{"formula": "otherwise hydrogen-covered Si0.5Ge0.5(001)-(2×1) surface, epitaxially strained to the Si lattice parameter (−2.0%)", "case": "reaction Ge2H6(g) → GeH3* + GeH3* (dissociative adsorption; GeH3 goes to the Si atom and GeH3 to the Ge atom) at the two atoms of one dimer (bare Si and bare Ge), cell cross-section 2.36 nm² parallel to the surface", "xc": "r2SCAN+rVV10", "remark": "one random arrangement of the alloy; other bonds change too; the product isn't quite the equation's", "zero-point correction to the reaction energy (from the separated reactants to the product) [eV]": -0.02}
{"formula": "ZnEt2 adsorbed on fluorinated monoclinic HfO2(001), with 7.6 bridging F per nm²", "case": "non-dissociative adsorption, θ = 0.95 nm⁻²", "xc": "RPBE-D3//r2SCAN+rVV10", "remark": "not checked against measurements; one of several forms of this termination; the surface is metastable, as it has a lower form", "adsorption energy (negative if bound) [eV]": -0.74}
{"formula": "SrAu3In3", "sg": "Pmmn", "case": "relaxed using the r2SCAN functional, a the shortest axis and c the longest", "xc": "HSE06 + Boltzmann transport with a constant mean free path", "remark": "the same calculation in r2SCAN missed its lab check; a component's sign depends on the scattering that is assumed", "ordinary weak-field Hall coefficient at 295 K (negative if electron-like) (field along a) [×10⁻¹⁰ m³/C]": 0.753, "ordinary weak-field Hall coefficient at 295 K (negative if electron-like) (field along b) [×10⁻¹⁰ m³/C]": 2.48, "ordinary weak-field Hall coefficient at 295 K (negative if electron-like) (field along c) [×10⁻¹⁰ m³/C]": 1.80, "ordinary weak-field Hall coefficient at 295 K (negative if electron-like) (averaged over directions) [×10⁻¹⁰ m³/C]": 1.68}
{"formula": "bare Co(0001)", "case": "MoCl5 adsorbed on a full inhibitor layer of acetylacetone (enol) (bound by Hacac → C5H7O2* + ½ H2; 2.7 per nm²), less one molecule per cell,, 1.47 nm² cell, gas at 10 Pa", "xc": "transition-state theory on rev-vdW-DF2//r2SCAN+rVV10", "remark": "not checked against measurements; the inhibitors move aside, over an unknown barrier; with estimated vibrations", "log10 of the equilibrium fractional coverage by the intact molecule, ignoring reactions (400 °C)": 0.0}
{"formula": "SiCl2/TiSi(210) adsorption system (Si-terminated surface, crystal axes chosen so that b < c < a)", "xc": "rev-vdW-DF2", "zero-point energy change on adsorption [eV]": 0.03, "net Bader charge on the adsorbate [e]": -0.65, "work function change on adsorption (one adsorbate per 0.97 nm²) [eV]": 0.10, "highest harmonic wavenumber of the adsorbate [cm-1]": 389}
{"formula": "bare W(110) surface", "case": "reaction SiMe2(C2H4CF3)(NMe2) → SiC6H13NF3* + CH3* (SiMe2(C2H4CF3)(NMe2) = (dimethylamino)dimethyl(3,3,3-trifluoropropyl)silane), cell footprint 1.13 nm²", "xc": "r2SCAN+rVV10", "Si-C distance at the transition state (a bond that the reaction breaks) [Å]": 1.99, "lower bound on the transition state's imaginary frequency [cm-1]": 82}
{"formula": "MgO", "sg": "Fm-3m", "case": "B-on-O substitution, at the chemical-potential limit giving the lowest formation energy, Δμ(B) = -0.27 eV, Δμ(O) = -5.95 eV (elemental references)", "xc": "r2SCAN with HSE06 band edges", "remark": "an unsure finite-size correction; not checked against measurements", "formation energy with Fermi level at valence band top (charge +5) [eV]": -7.43, "formation energy with Fermi level at valence band top (charge +4) [eV]": -6.29, "formation energy with Fermi level at valence band top (charge +3) [eV]": -4.66, "formation energy with Fermi level at valence band top (charge -3) [eV]": 23.38, "formation energy with Fermi level in mid gap [eV]": 5.15}
{"formula": "a-C:H (36 at.% H, C96H54)", "case": "one triplet O2 molecule", "xc": "rev-vdW-DF2 on r2SCAN+rVV10 geometries", "remark": "not checked against measurements; the glass is a bond-switching model; the search can miss sites where the gas takes an electron or reacts; in some cells a lower path may be missing, or another electronic state may be lower, or the top is approximate, as no saddle converged", "barrier to permeation (highest point of the easiest path through the glass, relative to the free gas, median over 5 cells) [eV]": 1.27, "barrier to diffusion (highest point of the easiest path through the glass, relative to the lowest site, median over 5 cells) [eV]": 1.40}